With r²SCAN+rVV10, we obtain for ZrCl₃ (C2/m, monoclinic) a mean atomic volume of 25 Å³/atom.
Calculations on Mo₂NaP₄H (P2₁/m, monoclinic) with r²SCAN, of the electrons alone, at long wavelengths yield a birefringence δ of 1.479 and a refr. index of 4.115.
With HSE06, we obtain for Li₂GePo₃ (Cmc2₁, orthorhombic) a computed bandgap energy of 1.1 eV.
Calculations on MgLuF₅ (P2₁2₁2₁, orthorhombic) with r2SCAN yield a mean atomic volume of 11 Å³/atom.
Calculations on Sr₂Ge₂Bi (Cmmm, orthorhombic) with r²SCAN+rVV10 yield a magnetization M of 0.0 μ_B/atom.
With r2SCAN, we obtain for BiP₃O₉ (P2₁/c, monoclinic) (remark: without LO-TO splitting) a highest Γ-point phonon frequency of 1317 cm^-1.
With r²SCAN+rVV10, we obtain for Rh₂CsSb₂ (I4/mmm, tetragonal) a theoretical density of 7.07 g cm⁻³, an E_compound − E_competing phases of -51 meV per atom, an E_coh of 4.17 eV per atom and a D(E_F) of 0.29 per eV per atom.
With r²SCAN, of the electrons alone, at long wavelengths, we obtain for OsZnK₂O₆ (Fm3̄m, cubic) a refr. index of 2.268 and a birefringence δ of 0.000.